Calculated properties

Q: What does N12 give for a Rh₅Zn₄Si(1 0 1) slab in P4/mmm (t_film = 11.6 Å)?
A: The calculated energy band gap is 0.00 eV.

Task: estimate the HISS result for a TiSe(112̄0) slab in P6̄m2 (t_film = 10.1 Å) (remark: doubtful: it includes the strain energy of another functional's geometry).
Answer: γ_surf 1.13 J m-2

Q: What does AM05 give for Fe-site Ru (RuFe) in FeGa₃ in P4₂/mnm (1-in-8 replacement) (remark: doubtful: it includes the strain energy of another functional's geometry)?
A: The substitutional energy is -0.24 eV.

Q: What does PET-OMat-S (machine-learned potential) give for Nb₄VMo₃Cr₁₆ in P4̄3m?
A: The cell volume per atom is 13.5 Å³ per atom.

Q: What does mBEEF give for a NiTi(0 1 0) slab in Pnma (t_film = 8.1 Å)?
A: The density of states within about 0.2 eV of the Fermi energy is 1.050 states/eV per atom.

Q: What does N12 give for Cl-site Se (SeCl) (next to 1 Co) in Cs₃CoCl₅ in I4/mcm (1-in-20 replacement)?
A: The cell spin magnetic moment is 13 μ_B and the max. atomic spin moment ms is 2.415 μ_B.

Task: estimate the PBEsol+DMFT result for Pt-site Zn (ZnPt) (site 5 of 5) in CrRhPt₁₄ in P4/mmm (1-in-28 replacement).
Answer: maximum PM-phase persistent d-shell moment 3.158 μ_B and maximum short-time (τ = 0) d-shell moment 3.490 μ_B

Q: What does B1WC give for Zr₂O₂TeS in Imma (remark: doubtful: it includes the strain energy of another functional's geometry)?
A: The ZrOTe–ZrOS mixing energy (P4/nmm endmembers as reference) is 54.01 meV per atom.

Q: What does r2SCAN+rVV10 give for CoPt2Cu in R3m?
A: The calculated energy band gap is 0.00 eV.

Q: What does vdW-DF3-opt2 give for Sn4Se3STe4 in Cm (remark: doubtful: it includes the strain energy of another functional's geometry)?
A: The formation energy is -0.24 eV atom⁻¹.

Task: estimate the DFT-PBEsol result for a neutral vacancy on the Hf sublattice (VHf) (site 1 of 4) in Hf₄NbCN₄ in R3m (30-atom cell, chemical potentials of the pure elements) (remark: doubtful: it relaxed to a cell whose proportions differ from the given one's by over 8%).
Answer: ΔEf 2.68 eV

Q: What does PBEsol+DMFT give for a Co₄Ni(1 0 0) slab in C2/m (t_film = 10.6 Å)?
A: The calculated energy band gap is 0.00 eV.

Q: What does GAM give for a RuRh₂Co₂Al₅(0 1 0) slab in Cm (t_film = 4.1 Å)?
A: The electron work function is 4.55 eV.

Q: What does DFT-HSE06 give for a neutral vacancy on the Sn sublattice (VSn) (7-fold site) in Rh₃Sn₇ in Im3̄m (40-site supercell)?
A: The density of states within about 0.4 eV of the Fermi energy is 0.302 states/eV per atom.

Q: What does DFT-r2SCAN give for KAu₂AsSe₄ in I222?
A: The median photon energy of the optical transitions is 4.454 eV.

Task: estimate the DFT-r2SCAN result for the (010) surface of Pb4SSe3 in C2/m (10.7 Å film).
Answer: electron affinity 4.10 eV

Q: What does DFT-PBEsol give for Hg4SeTe2S in P1?
A: The length of lattice vector a is 4.432 Å, the unit-cell edge length b is 7.647 Å, the lattice constant c is 8.506 Å, the crystal density is 7.875 g/cc, the mean distance to the closest neighbouring atom is 2.655 Å and the mean bond length at the Hg site for 4-fold coordination is 2.719 Å.

Q: What does DFT-r2SCAN give for a neutral C interstitial in TiCuAl6 in Cmmm (32-atom cell)?
A: The largest displacement of a host atom is 0.334 Å.

Task: estimate the r2SCAN+rVV10 result for a RhNi₂Te₆(101̄0) slab in P3̄1m (t_film = 11.6 Å).
Answer: electron work function 5.10 eV

Task: estimate the r2SCAN-L result for Ca3FeO in Pm-3m.
Answer: cell volume per atom 21.8 Å³ per atom

Q: What does DD-RSH-CAM give for S-site As (AsS) in NaLiH₂S₂ in C2 (1-in-8 replacement) (remark: doubtful: the result may have an error that comes from the set-up or the analysis)?
A: The max. atomic spin moment ms is 0.100 μ_B.

Q: What does DFT-PBEsol give for the (11-20) surface of KBiSeTe in R3m (8.7 Å film)?
A: The ionization potential (IP) is 4.56 eV.

Q: What does SevenNet-0 (machine-learned potential) give for Ca2ScIn3O8 in Cm?
A: The formation energy is -2.36 eV atom⁻¹.

Q: What does DFT-PBEsol give for Ca₆Pt₅Au in Immm?
A: The density of states within about 0.4 eV of the Fermi energy is 0.246 states/eV per atom, the shear modulus (VRH average) is 31.96 GPa, the VRH Young's modulus is 84.27 GPa, the VRH Poisson's ratio is 0.319, the polycrystalline longitudinal elastic wave velocity vl is 3.557 km/s and the transverse sound velocity vt of the polycrystalline aggregate is 1.836 km/s.